Calculated properties

[r2SCAN] Al3Hf (space group I4/mmm), jump of one host Hf atom into a neighboring Hf vacancy, 3.92 Å jump with fractional vector 0, -1, 0, D022 structure (remark: not checked against measurements; may depend on the cell's size; another atom leaves its site on the way): energy barrier Eb = 4.10 eV